{"compound": "CsTlF4", "space_group": "I4/mcm", "method": "DFT-HSE06", "theoretical least direct gap [eV]": 4.09}